## delta-WN (P-6m2), [1-100] axis strained uniaxially by +1%
PBEsol results
average transverse strain: -0.244 %

## CoMnO$_{3}$ (R-3), [0001] axis strained uniaxially by -3%
PBEsol results
average transverse strain: 0.986 %

## Ti$_{3}$VO$_{8}$ (P-4m2), [001] axis strained uniaxially by +3%
PBE results
average transverse strain: -0.873 %

## Cd$_{2}$ZnN$_{2}$ (I4/mmm), [110] axis strained uniaxially by +0.75%
PBEsol results
average transverse strain: -0.281 %

## TaSiC$_{2}$ (R3m), [1-100] axis strained uniaxially by -0.8%
r²SCAN results
average transverse strain: 0.178 %

## Ga$_{2}$NP (P3m1), [11-20] axis strained uniaxially by +0.75%
PBE results
average transverse strain: -0.191 %

## rhombohedral Sb (R-3m), -0.5% uniaxial strain along [11-20]
PBEsol results
average transverse strain: 0.176 %

## Pt$_{3}$S$_{2}$Se$_{4}$ (P-3m1), [11-20] axis strained uniaxially by -0.75%
PBE+D3(BJ) results
average transverse strain: 0.315 %

## Ru$_{7}$Co (P4/mmm), [001] axis strained uniaxially by +0.8%
PBEsol results
average transverse strain: -0.240 %

## WMoTe$_{4}$ (P-3m1), [0001] axis strained uniaxially by +1%
rev-vdW-DF2 results
average transverse strain: -0.068 %

## PdPtTe$_{2}$ (P-3m1), [1-100] axis strained uniaxially by -1.2%
PBEsol results
average transverse strain: 0.509 %

## In$_{2}$AsP (P-4m2), [001] axis strained uniaxially by -1%
PBE results
average transverse strain: 0.362 %

## strontium ruthenium tin oxide Sr2RuSnO6 (I4/m, no. 87), -1.6% uniaxial strain along [001]
PBEsol results
average transverse strain: 0.517 %

## In$_{3}$As$_{2}$Sb (P3m1), [11-20] axis strained uniaxially by -1.5%
PBEsol results
average transverse strain: 0.454 %

## CsTlTiF$_{6}$ (P3m1), [11-20] axis strained uniaxially by -3%
PBEsol results
average transverse strain: 1.341 %

## Ti$_{12}$In$_{2}$TlSn (P-6m2), [0001] axis strained uniaxially by +1.5%
PBEsol results
average transverse strain: -0.371 %

## Li$_{2}$Co$_{3}$NbO$_{8}$ (R-3m), [1-100] axis strained uniaxially by -3%
PBE results
average transverse strain: 0.914 %

## Li2TaNbO6 (R3), -1.2% uniaxial strain along [11-20]
PBEsol results
average transverse strain: 0.267 %

## Sn$_{3}$S$_{5}$Se (P3m1), [0001] axis strained uniaxially by -1.5%
PBE+D3(BJ) results
average transverse strain: 0.155 %

## orthorhombic MnNiGe, [010] axis strained uniaxially by +2.4%
PBE results
remark: doubtful
average transverse strain: -0.998 %

## PbSiGe2 (R3m), +2.4% uniaxial strain along [0001]
PBE results
average transverse strain: -0.508 %

## Cr$_{5}$B$_{3}$ (I4/mcm), [001] axis strained uniaxially by -1.2%
PBE results
average transverse strain: 0.298 %

## CuAgBr$_{2}$ (R3m), [0001] axis strained uniaxially by -2%
PBEsol results
average transverse strain: 0.917 %

## Na4SnS4 (P-421c), -2% uniaxial strain along [110]
PBE results
average transverse strain: 0.389 %